First-principles data

Compound  Case  Theory  Remark  Mean energy of the second-lowest Nb d level in the conduction band (above the valence band edge) [eV]  Bottom of the second-lowest Nb d level in the conduction band (above the valence band edge) [eV]  Top of the second-lowest Nb d level in the conduction band (above the valence band edge) [eV]  Filling of the second-lowest Nb d level in the conduction band [%]  Share on Nb of the second-lowest Nb d level in the conduction band [%]
In-site-doped In2O3 (Ia-3) with [Nb]/([Nb] + [In]) = 3.12% (9.5×10²⁰ cm⁻³)  periodic array of neutral dopants, site beside 6 O, at the undoped r2SCAN lattice, site symmetry 2, no spin-orbit coupling  TASK on r2SCAN geometries  not checked against measurements; another form is close in energy, and other methods may prefer it; its carriers are neither clearly free nor bound  4.61  4.21  5.24  0.0  59